Computed values

DFT (r2SCAN) run on strontium gallium tantalate (space group I4/m) finished: net moment = 0.0 μB/atom
r²SCAN+rVV10 run on In4SeS3 (space group Pmn21) finished: net moment = 0.0 μB/atom
DFT (r2SCAN) run on Ti3WC4 (space group I4/mmm) finished: net moment = 0.0 μB/atom
HSEsol run on LiGaSn2Se6 (space group Cc) finished: net moment = 0.0 μB/atom
r²SCAN+D4 run on Sc4GeTe4 (space group C2/m) finished: net moment = 0.0 μB/atom
DFT (r2SCAN) run on TaMo3 (space group Fm-3m) finished: net moment = 0.0 μB/atom
r²SCAN+rVV10 run on Sb4O5Cl2 (space group P21/c) finished: net moment = 0.0 μB/atom
DFT (r2SCAN) run on Hf3InN (space group Pm-3m) finished: net moment = 0.0 μB/atom